Calculated properties

Within PBEsol, B1 Pd5 (P2_1/c, no. 14) is found to have a calculated electronic band gap of 0.0 eV.